Cu2MoSe4 in I-42m
functional: r2SCAN+rVV10
unit-cell parameter a: 5.502 Å
cell length c: 10.73 Å

GeMnTe3 in R-3
functional: r2SCAN+rVV10
unit-cell parameter a: 6.923 Å
cell length c: 20.54 Å
mass density: 5.963 g cm⁻³
nearest-neighbor distance averaged over all atoms: 2.599 Å
mean interlayer spacing ⟨d⟩: 6.848 Å

Hf2N5NbZr2 in C2, Na on the Zr site (Na_Zr) (site 1 of 2), 1 in 6
functional: DFT-r2SCAN
unit-cell parameter a: 5.536 Å
cell length b: 16.04 Å
cell length c: 3.195 Å
mean dopant–neighbour distance over the 6 closest atoms: 2.335 Å
relative change in volume per atom: -0.139 %

Ti4Mo3Al9 in P4/mmm, W substituting for Ti (site 2 of 3), 1 in 8
functional: DFT-r2SCAN
unit-cell parameter a: 5.487 Å
cell length c: 8.219 Å
mean dopant–neighbour distance over the 12 closest atoms: 2.780 Å
relative change in volume per atom: -0.151 %